According to r2SCAN meta-GGA, LuTiTaO6 (#14) has a magnetization M of 0.00 Bohr magnetons per atom.
At the r2SCAN meta-GGA level, Mo4N3 (#194) shows a magnetization M of 0.00 Bohr magnetons per atom.
At the r2SCAN meta-GGA level, Co7Ir (#225) shows a magnetization M of 1.78 Bohr magnetons per atom.
At the r²SCAN+rVV10 level, LiCu2 (#227) shows a magnetization M of 0.00 Bohr magnetons per atom.
At the rVV10 level, Ni2SbTe2 (#194) shows a magnetization M of 0.00 Bohr magnetons per atom.
According to r2SCAN meta-GGA, NiBeP (#216) has a magnetization M of 0.00 Bohr magnetons per atom.
At the r²SCAN+rVV10 level, Ga2SiTe (I-42d) shows a magnetization M of 0.00 Bohr magnetons per atom.
According to r2SCAN meta-GGA, TiGe2O6 (#15) has a magnetization M of 0.00 Bohr magnetons per atom.
According to r²SCAN+rVV10, lanthanum stannate (#11) has a magnetization M of 0.00 Bohr magnetons per atom.
At the r2SCAN meta-GGA level, ScTi3O (#221) shows a magnetization M of 0.00 Bohr magnetons per atom.
At the r2SCAN meta-GGA level, LaCo3Ga2 (#191) shows a magnetization M of 0.00 Bohr magnetons per atom.
At the r²SCAN+U level, holmium orthochromite (#62) (remark: 4f moments left out) shows a magnetization M of 0.00 Bohr magnetons per atom.
According to r2SCAN meta-GGA, Ba3Ta4NbO15 (#127) has a magnetization M of 0.00 Bohr magnetons per atom.
At the DFT (PBEsol) level, HfAu2 (#139) shows a magnetization M of 0.00 Bohr magnetons per atom.
At the rev-vdW-DF2 level, MoS5 (Cmcm) shows a magnetization M of 0.00 Bohr magnetons per atom.
According to DFT (PBEsol), beta-zirconium monosilicide (#63) has a magnetization M of 0.00 Bohr magnetons per atom.
According to r²SCAN+rVV10, LaSc3Te6 (#14) has a magnetization M of 0.00 Bohr magnetons per atom.
According to r2SCAN meta-GGA, TiCu3Al (#63) has a magnetization M of 0.00 Bohr magnetons per atom.
At the r2SCAN meta-GGA level, Ca2Cu2Si (#15) shows a magnetization M of 0.00 Bohr magnetons per atom.
At the r²SCAN+rVV10 level, K2LiGaAs2 (#72) shows a magnetization M of 0.00 Bohr magnetons per atom.
At the r²SCAN+U level, Mn2HfSe6 (#164) (remark: the magnetic order is undecided) shows a magnetization M of 0.67 Bohr magnetons per atom.
At the r2SCAN meta-GGA level, V6GaBi (#200) shows a magnetization M of 0.00 Bohr magnetons per atom.
At the r2SCAN meta-GGA level, copper disulphide (#58) shows a magnetization M of 0.00 Bohr magnetons per atom.
At the HSEsol level, Cd8Al8Sb7PTe8 (#1) shows a magnetization M of 0.00 Bohr magnetons per atom.
According to r²SCAN+rVV10, CdSnSbP (#24) has a magnetization M of 0.00 Bohr magnetons per atom.
At the r²SCAN+rVV10 level, Y4GeTe4 (#12) shows a magnetization M of 0.00 Bohr magnetons per atom.
According to r²SCANh, Ag8Cd16Ga7AsS32 (#8) has a magnetization M of 0.00 Bohr magnetons per atom.
According to r²SCAN+rVV10, NaRhTe2 (#164) has a magnetization M of 0.00 Bohr magnetons per atom.
At the PBE0 level, Ba8Zn7Tc(CO3)8F16 (#174) (remark: the magnetic order is undecided) shows a magnetization M of 0.05 Bohr magnetons per atom.
According to r²SCAN+rVV10, Ba3CaZn2 (#99) (remark: the magnetic order is undecided) has a magnetization M of 0.04 Bohr magnetons per atom.
According to r2SCAN meta-GGA, W8Cr (I4/mmm) has a magnetization M of 0.00 Bohr magnetons per atom.
At the HSE06 hybrid DFT level, Ag4Bi2O5 (#52) shows a magnetization M of 0.00 Bohr magnetons per atom.